| crystal | space group | functional | result |
|---|---|---|---|
| Co4InGe3 | R3 | r²SCAN | density of states N(E) averaged over approximately EF ± 0.2 eV 0.241 states/eV per atom; spin polarization P close to the Fermi level 51.24 %; maximum spin magnetic moment on a single atom 0.867 Bohr magnetons |
| Ga3PAs2 | P3m1 | HSE06@PBE | calculated minimum direct energy gap 1.244 eV |